DFT results

## vacancy-ordered double perovskite K2PtBr6 (Fm-3m), (111) surface, 18.3 Å film
PW91 results
CBM depth below vacuum: 5.13 eV

## CsCNS (Pnma)
HSE03 results
calculated widest band gap in the vicinity of the Fermi level: 5.170 eV
calculated E_gap (HOMO-LUMO): 5.170 eV

## In2AlSb3 (P3m1)
PBE results
calculated min. direct gap: 0.445 eV

## (010) PdNiGeSi surface (Pmn2_1), 17.2 Å film
r²SCAN results
electron work function: 4.87 eV

## ordered Si0.5Ge0.5 (Iba2), arsenic dopant on a silicon site, 6.25% As
GFN1-xTB (tight binding) results
N(E) within ~0.4 eV of EF: 0.210 states/eV per atom

## AgFeAs (P4/nmm), (001) surface, 12.2 Å film
PBE results
remark: doubtful
surface energy γ: 0.68 J/m2

## MnSbS2Br (C2/m), (010) surface, 3.8 Å film
PBEsol results
average nearest-neighbor distance: 2.439 Å
slab thickness between the outermost nuclei: 2.912 Å
shortest interatomic contact: 2.412 Å

## La6GaAs (P4/mmm)
PBE results
atomic volume: 29.5 A^3/atom

## (010) ordered Hf0.5Ti1.5N surface (Amm2), 7.0 Å film
PBE results
remark: doubtful: it includes the strain energy of another functional's geometry
surface energy γ: 2.25 J/m2

## (11-20) ordered Ga0.5Al0.5P0.5Sb0.5 surface (R3m), 8.3 Å film
rSCAN results
CBM depth below vacuum: 4.09 eV

## CoTi, (110) film, about 8 Å thick, with Ga for the outermost Ti
PBEsol results
net magnetization: 0.12 μB per atom

## ordered Mg0.5Zn0.5Se (P3m1)
PBE results
a-axis length: 4.142 Å
cell parameter along the c axis: 13.58 Å
density: 4.074 g cm⁻³
average nearest-neighbor distance: 2.519 Å
shortest interatomic contact: 2.485 Å

## ordered AlP0.25As0.75 (Pmm2)
PBE results
G_VRH: 41.63 GPa
aggregate Young's modulus Y (VRH): 104.5 GPa
highest zone-center phonon frequency of the computed cell: 403.3 cm-1
polycrystalline Poisson's ratio ν (Hill average): 0.255
empirically predicted hardness HV: 6.286 GPa
isotropic aggregate VP: 6.186 km s⁻¹

## AlB2-type HfB2 (P6/mmm), O substituting for B, 1 in 16
r²SCAN results
a-axis length: 3.202 Å
cell parameter along the c axis: 3.424 Å
average bond length at the dopant site (3 nearest neighbors): 2.012 Å
per-atom volume change ΔV/V0: 1.948 %

## (001) Ni surface, 5.3 Å film
MEAM (force field) results
surface energy γ: 1.94 J/m2
measured: Ni (Fm-3m): mean surface energy 1.81 J/m² (solid at melting point)

## ordered In0.5Al0.5P0.75As0.25 (P1), neutral arsenic vacancy, under +0.5% of biaxial strain in the (001) plane (on the ordered crystal's own axes), 32-atom cell, from the pure elements
PBEsol results
defect formation enthalpy ΔHf: 3.31 eV